DFT results

According to r2SCAN+rVV10, K3GdCl6 (space group P2_1/c) has a mean Bader charge on potassium atoms of 0.87 e, a mean Bader charge on gadolinium atoms of 2.11 e and a mean Bader charge on chlorine atoms of -0.78 e.
According to r2SCAN, Cs2KZn2F7 (space group I4/mmm) has a mean Bader charge on cesium atoms of 0.90 e, a mean Bader charge on potassium atoms of 0.90 e, a mean Bader charge on zinc atoms of 1.51 e and a mean Bader charge on fluorine atoms of -0.82 e.